Within ωB97M-V//ωB97X-D3(BJ), gaseous SiF3(NHMe) (name: trifluoro(methylamino)silane) (remark: not checked against measurements; the ion is at best metastable; a dipole-bound anion wouldn't show in this basis) is found to have an adiabatic electron affinity (AEA) of -0.84 eV.